Simulation summary

Calculations on Bi on Ge's site next to S on Ge's site in diamond-cubic Ge (Fd-3m) (at the measured lattice, charge 0, spin 1/2, about Cs symmetry, nucleus: Ge with 4 Ge at 2.44 to 2.45 Å, 2.44 Å from the atom with the most spin, mean of 2 alike) with r2SCAN on HSE06 geometries (remark: this charge is never the stable one; sensitive to the k-mesh; the isotropic part lacks core polarization) yield an isotropic ⁷³Ge hyperfine constant of -21.9 MHz and a ⁷³Ge axial hyperfine parameter b (defined by A∥ = a + 2b) of -2.44 MHz.